Q: What does r²SCAN give for PdAu5Zn6 (Immm)?
A: The maximum ρλ over the transport axes is 10.2 ×10⁻¹⁶ Ω m².

Q: What does r²SCAN give for Sc4C2SbS (P-6m2)?
A: The maximum ρλ over the transport axes is 278 ×10⁻¹⁶ Ω m².

Q: What does r²SCAN give for SrAg4Sb2 (strontium silver antimonide) (R-3m)?
A: The maximum ρλ over the transport axes is 70.8 ×10⁻¹⁶ Ω m².

Task: estimate the r²SCAN result for SrMg5Au2 (Immm).
Answer: maximum ρλ over the transport axes 15.7 ×10⁻¹⁶ Ω m²

Q: What does r²SCAN give for Ag14AuAs (Amm2)?
A: The maximum ρλ over the transport axes is 17.7 ×10⁻¹⁶ Ω m².

Task: estimate the r²SCAN result for Au2GeP2 (C2/m).
Answer: maximum ρλ over the transport axes 38.9 ×10⁻¹⁶ Ω m²

Q: What does r²SCAN give for HfFe6P4 (P-6m2)?
A: The maximum ρλ over the transport axes is 105 ×10⁻¹⁶ Ω m².

Task: estimate the r²SCAN result for Li2La2Si3 (lithium lanthanum silicide) (Cmcm).
Answer: maximum ρλ over the transport axes 165 ×10⁻¹⁶ Ω m²

Task: estimate the r2SCAN+rVV10 result for Rb5PdAuO2 (rubidium palladium gold oxide) (P4/mmm).
Answer: maximum ρλ over the transport axes 300 ×10⁻¹⁶ Ω m²

Q: What does r²SCAN give for AuSbAs2 (C2/m)?
A: The maximum ρλ over the transport axes is 17.5 ×10⁻¹⁶ Ω m².

Task: estimate the r²SCAN result for CuAuZn2 (I-4m2).
Answer: maximum ρλ over the transport axes 13.8 ×10⁻¹⁶ Ω m²

Task: estimate the r²SCAN result for Rb9Au3O2 (P-3m1).
Answer: maximum ρλ over the transport axes 70.9 ×10⁻¹⁶ Ω m²